Calculated properties

| Formula | Space group | Case | Theory | Remark | Result |
|---|---|---|---|---|---|
| Sr₂SnO₄ (strontium orthostannate) | P4₂/ncm | Sn-site Re, 1 of 4 replaced | r2SCAN+rVV10 | - | total spin moment per cell 3 μB; maximum site-projected spin moment 1.663 μB |
| ZnCaRb₂F₆ | Fm-3m, no. 225 | S_{F}, 1 in 24 | r2SCAN+D3(BJ) | - | total spin moment per cell 1 μB; maximum site-projected spin moment 0.567 μB |
| wolframite-type magnesium wolframate | P2/c, no. 13 | Sc_{W}, 1 in 4 | TPSS | - | total spin moment per cell 3 μB; maximum site-projected spin moment 0.633 μB |
| nickel tantalate | P4₂/mnm, no. 136 | Cu_{Ni}, 1 in 4 | GAM | doubtful: the moment doesn't fit the electron count, so bands are partly filled on this k-mesh | total spin moment per cell 6.041 μB; maximum site-projected spin moment 1.563 μB |
| Zn₅MgO₆ | Pm, no. 6 | neutral V_{Zn} (site 2 of 5), 24-atom cell | r2SCAN | - | total spin moment per cell 2 μB; maximum site-projected spin moment 0.422 μB |
| VY₆O₁₂ | R-3, no. 148 | neutral Liᵢ, 38-atom cell | LDA | doubtful: a missing or small moment may come from starting with too little spin, or none | total spin moment per cell 0.000 μB; maximum site-projected spin moment 0.000 μB |
| calcium metagermanate | C2/c, no. 15 | neutral V_{Ca} (site 2 of 2), 40-atom cell | PBEsol | - | total spin moment per cell 2 μB; maximum site-projected spin moment 0.344 μB |
| TiSn2S2Se4 | P-3m1 | Cl substituting for Se (next to 3 Ti), 1 in 16 | rVV10 | doubtful: the moment doesn't fit the electron count, so bands are partly filled on this k-mesh | total spin moment per cell 0.777 μB; maximum site-projected spin moment 0.223 μB |
| MnRbI₃ | P6₃/mmc, no. 194 | Al_{Mn}, 1 in 6 | r2SCAN | - | total spin moment per cell 4.002 μB; maximum site-projected spin moment 4.461 μB |
| GaIn₆P₇ | P1, no. 1 | neutral V_{In} (site 2 of 3), 28-atom cell | HSE06 | doubtful | total spin moment per cell 3 μB |
| clinopyroxene magnesium metagermanate | C2/c, no. 15 | Cu_{Mg} (site 1 of 2), 1 in 8 | TASK | - | total spin moment per cell 1 μB; maximum site-projected spin moment 0.716 μB |
| HgTl2SnI4 | C2/m | neutral Sn-on-I antisite (4-fold site), 24-atom cell | r2SCAN | doubtful: the moment doesn't fit the electron count, so bands are partly filled on this k-mesh | total spin moment per cell 0.500 μB; maximum site-projected spin moment 0.138 μB |
| Zn₂PBr | I-42d, no. 122 | neutral V_{Br}, 32-atom cell | PBEsol | doubtful | total spin moment per cell 0.111 μB; maximum site-projected spin moment 0.003 μB |
| ZnRbI₃ | C2/m, no. 12 | neutral Iᵢ, 30-atom cell | TASK | - | total spin moment per cell 1 μB; maximum site-projected spin moment 0.422 μB |
| magnesium disulfate | P-1, no. 2 | Sb_{Mg} (site 1 of 2), 16.7% Sb | PBEsol | - | total spin moment per cell 1 μB; maximum site-projected spin moment 0.282 μB |
| Mg3Cd4S6Se | Cm | Bi substituting for S (site 2 of 6), 1 in 12 | BLYP | - | total spin moment per cell 1.003 μB; maximum site-projected spin moment 0.462 μB |